r²SCAN (VASP, free layers: 2, k points: 12, layers: 6) run on O on Re(0001) finished: O adsorption energy at 1/4 ML = -3.73 eV, O adsorption energy from 1/4 to 1/2 ML = -3.63 eV, change in work function at 1/4 ML = 0.06 eV, upright O vibration at 1/4 ML = 556 cm⁻¹
HSE06 (VASP, free layers: 2, layers: 4) run on oxygen adsorbed on Pd(111) strained by -4.5% finished: O adsorption energy at 1/4 ML = -0.567 eV, change in work function at 1/4 ML = 0.67 eV
r²SCAN (our DFT code) run on oxygen on a monolayer of Pt on Au(111) at +2% strain finished: O adsorption energy at 1/4 ML = -2.04 eV, O adsorption energy from 1/4 to 1/2 ML = -1.36 eV, O adsorption energy from 1/2 to 1 ML = 0.155 eV, upright O vibration at 1/4 ML = 382 cm⁻¹
BEEF-vdW (Quantum ESPRESSO) run on oxygen on a monolayer of Fe on Pt(111) finished: O adsorption energy at 1/4 ML = -3.62 eV, O adsorption energy from 1/4 to 1/2 ML = -2.79 eV, O adsorption energy from 1/2 to 1 ML = -1.65 eV, change in work function at 1/4 ML = 0.51 eV, upright O vibration at 1/4 ML = 404 cm⁻¹